DFT results

At the r2SCAN on HSE06 geometries level, the N–N complex (NO–NO) in baddeleyite (ZrO2) (charge -1, spin 1/2, on the O site with 4 Zr at a mean 2.21 Å and the O site with 4 Zr at a mean 2.21 Å, about Ci symmetry, nucleus: Zr with 5 O at 2.07 to 2.30 Å and 2 N at 2.12 to 2.26 Å, 2.12 Å from the atom with the most spin, mean of 2 alike) (remark: this charge is never the stable one; the isotropic part lacks core polarization; in a test radical the isotropic part was over 25% off the all-electron value) shows an axial hyperfine parameter b of ⁹¹Zr (defined by A∥ = a + 2b) of -3.16 MHz.